Q: What does DFT-PBE give for Mg4PTe2Br (space group Pmm2)?
A: The density is 3.056 g/cm³, the mean distance to the nearest neighbour is 2.591 Å, the lattice constant a is 4.473 Å, the lattice constant b is 9.094 Å, the lattice constant c is 6.189 Å and the mean distance from the Mg site to its first shell of neighbours is 2.600 Å.

Q: What does DFT-PBEsol give for ordered Zn0.5Cd0.5Sc2O4 (space group F-43m)?
A: The volume is 12.3 Å³ per atom.

Task: estimate the DFT-PBEsol result for ordered Hf0.75Ti0.25O2 (space group C222).
Answer: volume 13.2 Å³ per atom

Task: estimate the rSCAN result for TaVMoO8 (space group Cm) ((100) biaxial strain, ε∥ = -4.5%, ε⊥ = 0).
Answer: computed smallest direct gap 2.036 eV